{"compound": "amorphous Al2O3 with 7.2 OH per nm²", "system": "surface Al atom (bonded to 5 O, and to O of the adsorbate; 1.9 Å below the adsorbate-free surface's top heavy atom) beside intact adsorbed SiMe3(OEt), coverage 0.90 per nm²", "method": "PBEsol ΔSCF on r2SCAN+rVV10 geometries", "remark": "its lab check passed, but had no case like this; one small patch, and a learned potential made the glass; the surface is metastable, as it has a lower form; its calibration, in a metal, may not carry over", "Al 2p3/2 core-electron binding energy (CEBE) from the adsorbate-free substrate's vacuum level on a scale anchored to one measured line [eV]": 79.66}